crystal & system & method & remark & lowest segregation energy, referenced to a substitutional site in bulk TiSi$_{2}$ (negative values favour segregation) [eV] \\
\hline
S substituting for Si at the (011) twin boundary in C54 TiSi2 & one solute atom per 1.13 nm², with a the shortest axis and c the longest & PBEsol & not checked against measurements & 0.07 \\